PET-OMAD-S+D3(BJ) (machine-learned potential) predicts that ordered SnS1.5Se0.5 (P21/m) has a volume per atom of 21.7 Å³ per atom. DFT (PBEsol) predicts that NiPt (P-6m2) (ε = +3.6% along [0001], all other strain components zero) (remark: doubtful) has a total energy per atom referenced to zero strain of 17.34 meV per atom. EAM (force field) predicts that ordered W0.5Mo0.5 (Cmmm) has an isotropic shear modulus μ (Hill approximation) of 140.0 GPa, an aggregate Young's modulus Y (VRH) of 362.2 GPa, a relative total energy (Cmme phase taken as zero) of 4.60 meV per atom, a Hill-averaged Poisson ratio of 0.293, a polycrystalline longitudinal elastic wave velocity vl of 5.715 km/s and a transverse elastic wave velocity in the polycrystal of 3.091 km/s. DFT (PBEsol) predicts that HfZrN2 (P4/mmm) (at 3 GPa) has a ΔV/V0 of -1.042 %. DFT (PBEsol) predicts that YTlTe2 (I4/mcm) has a calculated Eg^dir of 0.498 eV. PW91 gives L10 FePt (P4/mmm) (-0.5% biaxial strain parallel to (001)) a calculated bandgap energy of 0.00 eV. WC gives LaCrGe2 (Cmcm) (+3.38% [100]/[001] shear strain) a total magnetic moment per atom of 0.85 μB per atom. LAK gives zinc-blende GaN (P = 1.5 GPa) a calculated bandgap energy of 2.38 eV. As measured, GaN (cubic, F-43m) at ambient pressure has a band gap of 3.3 eV.